## MnPtSe2S2 [P2/m]
r2SCAN results
remark: not the ground state; doubtful: it includes the strain energy of another functional's geometry
E_f: -0.56 eV/atom

## Fe7InCN [F-43m]
SevenNet-l3i5 (machine-learned potential) results
E_f: 0.00 eV/atom

## In3La2YGa3 [Amm2]
PBEsol results
E_f: -0.58 eV/atom

## Sc3AuIn2 [P4/mmm]
r2SCAN results
E_f: -0.65 eV/atom

## WMnFeAl [F-43m]
SOGGA results
remark: doubtful: it includes the strain energy of another functional's geometry
E_f: -0.28 eV/atom

## CaZn7O8 [P3m1]
r2SCAN results
E_f: -1.82 eV/atom

## LaNiAs2 [P4/nmm]
r2SCAN results
E_f: -1.01 eV/atom

## ZrVSb [I4/mmm]
r2SCAN results
E_f: -0.54 eV/atom

## Cu4SnSiS6 [Cm]
PET-OMat-S (machine-learned potential) results
E_f: -0.39 eV/atom

## CsKAgSb [Ama2]
PET-OMat-S (machine-learned potential) results
E_f: -0.39 eV/atom

## Co2ZnAl3 [P4/mmm]
PBEsol results
E_f: -0.38 eV/atom

## Sn3Si6C [Imm2]
LDA results
remark: doubtful: it includes the strain energy of another functional's geometry
E_f: 0.36 eV/atom

## TiAg4 [I4/m]
vdW-DF-cx results
remark: doubtful: it includes the strain energy of another functional's geometry
E_f: 0.02 eV/atom

## CoNi3Cu6 [C2]
PBEsol results
E_f: 0.04 eV/atom

## ordered Cs3Ta0.5Nb0.5Po4 [P-43m]
LAK results
remark: doubtful: it includes the strain energy of another functional's geometry
E_f: -0.71 eV/atom

## PdNb2S6 [C2/m]
r2SCAN+D3(BJ) results
E_f: -1.03 eV/atom